DFT results

CuHgO2 in Imma was studied in r²SCAN+rVV10, where its largest site-resolved magnetic moment equals 0.61 μB, its magnetisation μ<sub>0M</sub> equals 0.00 T and its magnetic energy difference ΔE = E<sub>other</sub> − E<sub>FM</sub> (lowest-energy other order) equals -18.3 meV per magnetic atom.